Calculations on gaseous Si(SiH3)Cl (name: chloro(silyl)silicon) with B2GP-PLYP-D3(BJ)//ωB97X-D3(BJ) (remark: not checked against measurements) yield a vertical electron affinity (VEA) of 1.39 eV, an adiabatic electron affinity of 1.62 eV and a vertical photodetachment energy of the anion of 1.81 eV.
Calculations on gaseous OsOCl4 (name: tetrachlorooxoosmium) with ωB97M-V//ωB97X-D3(BJ) (remark: not checked against measurements) yield a vertical electron affinity (VEA) of 3.43 eV, an adiabatic electron affinity of 3.99 eV and a vertical photodetachment energy of the anion of 4.42 eV.
Calculations on gaseous RhOCl (name: chlorooxorhodium) with ωB97M-V//ωB97X-D3(BJ) (remark: not checked against measurements) yield a vertical electron affinity (VEA) of 2.45 eV, an adiabatic electron affinity of 3.04 eV and a vertical photodetachment energy of the anion of 3.21 eV.
With B2GP-PLYP-D3(BJ)//ωB97X-D3(BJ), we obtain for gaseous Ir(SiH3) (name: (silyl)iridium) (remark: not checked against measurements; spin-contaminated) a vertical electron affinity (VEA) of 1.72 eV.
With r²SCAN-D4//ωB97X-D3(BJ), we obtain for gaseous VI2 (name: vanadium diiodide) (remark: not checked against measurements; probably a little low, as the bonds to iodine come out too short) a vertical electron affinity (VEA) of 1.86 eV and a vertical photodetachment energy of the anion of 2.11 eV.
Calculations on gaseous MoCp(CO) (name: carbonyl(cyclopentadienyl)molybdenum) with PBE0-D3(BJ)//ωB97X-D3(BJ) (remark: not checked against measurements; a ground state's spin is unsure) yield a vertical electron affinity (VEA) of 0.66 eV, an adiabatic electron affinity of 0.77 eV and a vertical photodetachment energy of the anion of 1.16 eV.
With B2GP-PLYP-D3(BJ)//ωB97X-D3(BJ), we obtain for gaseous Ni(CO)2(py) (name: dicarbonyl(pyridine)nickel) (remark: not checked against measurements) a vertical electron affinity (VEA) of 0.25 eV, an adiabatic electron affinity of 0.58 eV and a vertical photodetachment energy of the anion of 0.64 eV.
Calculations on gaseous Mo(NtBu)2Cl2 (name: bis(tert-butylimido)dichloromolybdenum) with B2GP-PLYP-D3(BJ)//ωB97X-D3(BJ) (remark: not checked against measurements) yield a vertical electron affinity (VEA) of 0.55 eV, an adiabatic electron affinity of 1.29 eV and a vertical photodetachment energy of the anion of 1.75 eV.